Calculations on Zr$_{5}$CuSb$_{3}$ (No. 193) with r2SCAN+rVV10 yield a volume of 20.6 Å³ per atom.
With r²SCAN, we obtain for La$_{5}$Al$_{9}$ (No. 166) a formation energy of -0.51 eV per atom.